Calculated properties

CF2I + Cl⁻ channel of DEA to gaseous CF2ClI; PBE0-D3(BJ)//ωB97X-D3(BJ) (remark: not checked against measurements); reaction threshold energy from thermochemistry at 0 K -0.23 eV
gas-phase dissociative electron attachment e⁻ + Zn(NEt2) → Zn + NEt2⁻; CCSD(T)//ωB97X-D3(BJ) (remark: not checked against measurements); reaction threshold energy from thermochemistry at 0 K -0.09 eV
gas-phase dissociative ionization e⁻ + WO2(OH)(OtBu) → WO2(OH) + OtBu⁺ (rearranged) + 2 e⁻; PBE0-D3(BJ)//ωB97X-D3(BJ) (remark: not checked against measurements); reaction threshold energy from thermochemistry at 0 K 10.65 eV
the gas-phase dissociative ionization e⁻ + SnCl4(NH3) → SnCl4⁺ + NH3 + 2 e⁻; r2SCAN-D4//ωB97X-D3(BJ) (remark: not checked against measurements); reaction threshold energy from thermochemistry at 0 K 11.66 eV
gas-phase dissociative electron attachment e⁻ + LaHEt2 → LaEt2 + H⁻; B2GP-PLYP-D3(BJ)//ωB97X-D3(BJ) (remark: not checked against measurements); reaction threshold energy from thermochemistry at 0 K 2.39 eV
gas-phase ion-pair formation e⁻ + SiF3(dmae) → SiF3⁻ + dmae⁺ (rearranged) + e⁻, dmae: 2-dimethylaminoethoxo; B2GP-PLYP-D3(BJ)//ωB97X-D3(BJ) (remark: not checked against measurements); reaction threshold energy from thermochemistry at 0 K 8.04 eV
TaBr + O⁻ channel of DEA to gaseous TaOBr; B2GP-PLYP-D3(BJ)//ωB97X-D3(BJ) (remark: not checked against measurements; a ground state's spin is unsure; spin-contaminated); reaction threshold energy from thermochemistry at 0 K 6.81 eV
SiFBr2⁻ + H dissociation channel of electron attachment to an isolated SiHFBr2 molecule; CCSD(T)//ωB97X-D3(BJ) (remark: not checked against measurements); reaction threshold energy from thermochemistry at 0 K 0.95 eV
the gas-phase dissociative ionization e⁻ + CoH2Cl → CoHCl + H⁺ + 2 e⁻; r2SCAN-D4//ωB97X-D3(BJ) (remark: not checked against measurements; a ground state's spin is unsure; a species has a lower, rearranged form); reaction threshold energy from thermochemistry at 0 K 14.76 eV
gas-phase ion-pair formation e⁻ + Ru(CO)2(PMe3) → Ru(CO)2⁻ + PMe3⁺ + e⁻; ωB97M-V//ωB97X-D3(BJ) (remark: not checked against measurements); reaction threshold energy from thermochemistry at 0 K 8.44 eV
electron-impact ion-pair formation from gas-phase Si(CF3)Cl yielding SiCl⁺ and CF3⁻; CCSD(T)//ωB97X-D3(BJ) (remark: not checked against measurements); reaction threshold energy from thermochemistry at 0 K 8.48 eV
gas-phase dissociative ionization e⁻ + EtPO3H2 → CH3CH2P(O)OH⁺ + OH + 2 e⁻, parent molecule: ethylphosphonic acid; B2GP-PLYP-D3(BJ)//ωB97X-D3(BJ) (remark: not checked against measurements); reaction threshold energy from thermochemistry at 0 K 12.36 eV